Task: estimate the HSE06@PBE result for a sheet of MoSSe (+2% biaxial strain in its plane).
Answer: calculated band gap 1.69 eV

Task: estimate the HSE06@PBE result for HfPtS2Se2 [Pm] (-2% uniaxial strain along [010]).
Answer: calculated band gap 0.91 eV

Task: estimate the PBEsol result for Na2TiMoO6 [P4/mmm, #123].
Answer: calculated band gap 0.00 eV

Task: estimate the LDA result for LiGa3 [Pm-3m] (on the lattice of LiAl3).
Answer: calculated band gap 0.00 eV